Calculated properties

| Crystal | Space group | Case | Functional | Remark | Result |
|---|---|---|---|---|---|
| indium copper gallium oxide (InCuGa₂O₄) | #2 | S_O center (site 2 of 4), site fraction 1/16 | r²SCAN+rVV10 | doubtful: it includes the strain energy of another functional's geometry | substitution energy 2.27 eV |
| lithium uranium nitride (Li₂UN₂) | #164 | (101̄1) face, film thickness 10.5 Å | PBEsol | - | E_surf 0.99 J m⁻² |
| strontium cadmium phosphide (Sr₃Cd₂P₄) | #12 | (010) face, film thickness 6.4 Å | r2SCAN | doubtful: the gap is so narrow that the bands may be crossed or inverted | calculated Eg 0.03 eV |
| Y3CoAl3Sn2 | P-62m | (10-10) surface, 18.6 Å film | LDA | - | WF 3.76 eV |
| Cu3Au-type Ir₃Nb | - | (311) face, film thickness 4.7 Å | HSE06 | - | calculated Eg 0.00 eV |
| zinc-blende CdSe | #216 | Pb_Cd center, site fraction 1/16 | LDA | doubtful: it includes the strain energy of another functional's geometry | substitution energy 0.89 eV |
| intermetallic Nb₂RhCo | #123 | - | r²SCAN+rVV10 | doubtful | mean carrier speed at the Fermi energy 4.066 10⁵ m/s |
| intermetallic SrMgZnGa₂ | #119 | (100) face, film thickness 4.4 Å | r²SCAN+D3(BJ)-ATM | - | WF 2.93 eV |
| GeSi3 | Pmmn | (001) surface, 5.5 Å film, hydrogen-capped | PBEsol | - | ionization potential 5.28 eV |
| intermetallic TaVPd₆ | #123 | - | PBEsol | - | electronic DOS in a window of about ±0.4 eV centered on the Fermi energy 0.747 states/eV per atom; maximum site-projected spin moment 1.987 Bohr magnetons |
| intermetallic ScAu | #221 | (110) face, film thickness 14.2 Å | r2SCAN | - | WF 3.71 eV |
| hafnium vanadium arsenide (Hf₆VAs₂) | #189 | (101̄0) face, film thickness 6.4 Å | HSE06 | doubtful: it includes the strain energy of another functional's geometry | E_surf 1.60 J m⁻² |
| palladium nickel antimonide (PdNiSb) | #216 | Ge_Sb center, site fraction 1/8 | PBEsol+DMFT | - | largest screened d-shell local moment in the paramagnetic phase 0.084 Bohr magnetons; maximum equal-time d-shell moment 0.978 Bohr magnetons |
| calcium copper oxide (CaCu₂O₃) | #59 | - | SOGGA | doubtful: the average over energy may be far from the value at the Fermi level itself, and can even change the other way | electronic DOS in a window of about ±0.4 eV centered on the Fermi energy 0.282 states/eV per atom |
| intermetallic Ru₂Al₃ | #139 | Li_Al center (next to 6 Al and 8 Ru), site fraction 1/15 | r2SCAN | - | electronic DOS in a window of about ±0.4 eV centered on the Fermi energy 0.412 states/eV per atom |
| zirconium palladium selenide (Zr₆PdSe₂) | #189 | (101̄0) face, film thickness 6.4 Å | HSE06 | - | electronic DOS in a window of about ±0.2 eV centered on the Fermi energy 1.142 states/eV per atom |
| titanium molybdenum silicide (Ti₄MoSi₃) | #65 | V_Ti⁰ center, 32-atom simulation cell, with respect to the elemental phases | PBEsol | - | defect formation energy 1.70 eV |
| Br₄HgInPbTl | #8 | - | r2SCAN | - | B0 17 GPa |
| intermetallic Sc₃Ru₂Al | #123 | (101) face, film thickness 12.3 Å | HISS | - | WF 3.76 eV |
| L12 TiAl3 | Pm-3m | V substituting for Ti, 1 in 8 | WC | doubtful: it includes the strain energy of another functional's geometry | substitution energy 1.02 eV |
| VW2Si6 | I4/mmm | (110) surface, 6.7 Å film | optB88-vdW | - | WF 4.55 eV |
| Br₂I₂K₂Te | #69 | - | PET-MAD-S 1.6 (machine-learned potential) | - | E_f -1.29 eV per atom |
| Al₃As₃InP | #160 | - | HSE06 | - | volume 23.6 Å^3/atom |
| iron gallium germanide (Fe₁₅GaGe₄) | #123 | - | r²SCAN+rVV10 | - | electronic DOS in a window of about ±0.4 eV centered on the Fermi energy 0.466 states/eV per atom; spin polarisation in the vicinity of the Fermi level -3.71 %; maximum site-projected spin moment 2.741 Bohr magnetons |